Computed values

Formula & Symmetry & Theory & Computed VBM–CBM gap [eV] \\
\hline
CuIr₃Si₄Ti₂ & P4̄m2 & GGA-PBEsol & 0.0 \\